{"compound": "orthorhombic Ni1 Sc5 Si2", "space_group": "Ama2, orthorhombic", "method": "r2SCAN", "magnetic moment [μ_B/atom]": 0.00}
{"compound": "FeO(OH)", "space_group": "Cm", "method": "r2SCAN+U", "magnetic moment [μ_B/atom]": 0.25}